AlMe3 adsorbed on AlN(10-10), with one OH on each top Al and one H on each top N, coverage 1.08 per nm², intact by r2SCAN+rVV10 (remark: not checked against measurements; the surface is metastable, as it has a lower form) -> adsorption energy (against half a free Al2Me6 molecule) -0.89 eV
AlCl3/monoclinic HfO2(001) adsorption system, bare surface, molecular adsorption, coverage 0.95 nm⁻² by HSE06-D3//r2SCAN+rVV10 (remark: not checked against measurements; the surface is metastable, as it has a lower form; at best metastable, as a reacted form is lower in r2SCAN+rVV10) -> adsorption energy (against half a free Al2Cl6 molecule) -3.13 eV